Calculated properties

formula; space group; case; functional; result
Ti3W3Al2C4; P-3m1; -0.75% (10-10) biaxial strain; PET-MAD-S 1.6 (machine-learned potential); "energy relative to the unstrained cell 1.653 meV/atom; mean in-plane stress, positive in tension -2.853 GPa"
ordered Al0.5Ga0.5P; P3m1; +2% biaxial (0001) strain at constant perpendicular cell length; GFN1-xTB (tight binding); "energy relative to the unstrained cell 8.980 meV/atom; mean in-plane stress, positive in tension 3.115 GPa"
AlGaHfMoO8; Cm; +1.2% (010) biaxial strain; PBEsol; "energy relative to the unstrained cell 3.375 meV/atom; mean in-plane stress, positive in tension 3.802 GPa"
Mg2CuO3; Immm; +0.8% [010] uniaxial strain; MACE-MPA-0 (machine-learned potential); "energy relative to the unstrained cell 0.288 meV/atom; uniaxial stress, positive in tension 1.176 GPa"
lithium calcium germanate; I-42m; -0.5% (001) biaxial strain; PW91; "energy relative to the unstrained cell 0.238 meV/atom; mean in-plane stress, positive in tension -0.685 GPa"
ordered W0.5Mo0.5Si2; P2; +1.5% [100] uniaxial strain; PET-OMat-S+D3(BJ) (machine-learned potential); "energy relative to the unstrained cell 3.323 meV/atom; uniaxial stress, positive in tension 5.274 GPa"
Ba2LaNbO6; C2/m; +2% biaxial (100) strain at constant perpendicular cell length; PET-MAD-S 1.6 (machine-learned potential); "energy relative to the unstrained cell 11.64 meV/atom; mean in-plane stress, positive in tension 5.517 GPa"
Cd3SeTe2; Cm; -1% [001] uniaxial strain; PBEsol; "energy relative to the unstrained cell 0.269 meV/atom; uniaxial stress, positive in tension -0.228 GPa"
W3MoS6Se2; P3m1; +3% uniaxial strain along [11-20]; MACE-MPA-0+D3(BJ) (machine-learned potential); "energy relative to the unstrained cell 11.13 meV/atom; uniaxial stress, positive in tension 6.223 GPa"
ordered Si0.0625Ge0.9375; P3m1; +1% (0001) biaxial strain; Tersoff (force field); "energy relative to the unstrained cell 2.550 meV/atom; mean in-plane stress, positive in tension 1.788 GPa"
LaScAl2O6; Imm2; +1% uniaxial strain along [001]; PBE; "energy relative to the unstrained cell 0.940 meV/atom; uniaxial stress, positive in tension 3.062 GPa"
NaCl-type lithium hydride; -; -2% [111] uniaxial strain; PBE; "energy relative to the unstrained cell 1.165 meV/atom; uniaxial stress, positive in tension -2.052 GPa"